Calculated properties

compound, symmetry, case, theory, remark, result
Cs4IrO4, #12, (010) slab, r2SCAN+rVV10, -, semi-local DFT ionization potential (IP) 3.36 eV; CBM depth below vacuum (semi-local functional) 2.36 eV
CrVO4-type InPO4, -, (001) slab, r2SCAN+rVV10, -, semi-local DFT ionization potential (IP) 6.13 eV; CBM depth below vacuum (semi-local functional) 2.79 eV
M-fergusonite TbNbO4, -, (130) slab, r2SCAN+rVV10, about 1.1 eV less on a face of like energy; 4f levels left out, semi-local DFT ionization potential (IP) 8.12 eV; CBM depth below vacuum (semi-local functional) 3.99 eV
perovskite BiInO3, #33, "(110) slab, atoms: as cut, against: GaAs", r2SCAN meta-GGA, -, semi-local DFT ionization potential (IP) 5.22 eV; CBM depth below vacuum (semi-local functional) 1.76 eV; semilocal CBO vs. GaAs 2.39 eV; hole barrier ΔE_v from GaAs with a semi-local functional 0.11 eV; limiting barrier height for carriers from GaAs without a hybrid functional 0.11 eV
Na2Pb3S4, #166, (10-110) slab, r2SCAN+rVV10, -, semi-local DFT ionization potential (IP) 4.38 eV; CBM depth below vacuum (semi-local functional) 3.16 eV
Pb3(AsO4)2, #14, (010) slab, r2SCAN meta-GGA, -, semi-local DFT ionization potential (IP) 6.69 eV; CBM depth below vacuum (semi-local functional) 2.76 eV
wolframite-type MgWO4, -, "(010) slab, atoms: as cut, against: InP", r2SCAN+U, -, semi-local DFT ionization potential (IP) 6.38 eV; CBM depth below vacuum (semi-local functional) 2.44 eV
BeB2C2, #59, "(010) slab, atoms: as cut", r2SCAN meta-GGA, -, semi-local DFT ionization potential (IP) 2.66 eV; CBM depth below vacuum (semi-local functional) 2.25 eV
hexagonal Y2O2S, #164, (0001) slab, r2SCAN+rVV10, -, semi-local DFT ionization potential (IP) 5.67 eV; CBM depth below vacuum (semi-local functional) 2.25 eV
Ag2HgSiSe4, I-42m, "(102) surface, atoms: as cut", r2SCAN+rVV10, -, semi-local DFT ionization potential (IP) 5.45 eV; CBM depth below vacuum (semi-local functional) 5.05 eV
ordered Sn0.5Ge0.5O2, #65, "(010) slab, atoms: as cut", r2SCAN+rVV10, -, semi-local DFT ionization potential (IP) 7.80 eV; CBM depth below vacuum (semi-local functional) 5.95 eV
LaAsO3, P21/c, (110) surface, r2SCAN+rVV10, the crystal distorts in a learned potential, semi-local DFT ionization potential (IP) 5.48 eV; CBM depth below vacuum (semi-local functional) 1.60 eV